As2 B3 Ga2 N3 (space group Cm), at the lattice parameters of Ga2B3N3P2 by GGA-PBE -> electron effective mass 0.38 mₑ
Li2 O6 W1 Zr1 (space group R3), ε_biax = -0.5% in the (0001) plane by vdW-DF-cx (remark: doubtful: the result may have an error that comes from the set-up or the analysis) -> electron effective mass 1.23 mₑ